Calculated properties

r²SCAN with independent particles and HSE06's gap, at long wavelengths run on As4Te3S3 (Pmc21) finished: Δn(ω→0) in the IPA = 2.470, long-wavelength refractive index (IPA) = 5.45
r²SCAN with independent particles and HSE06's gap, at long wavelengths run on triclinic AuPS₄ (P1̄) finished: Δn(ω→0) in the IPA = 0.715, long-wavelength refractive index (IPA) = 2.48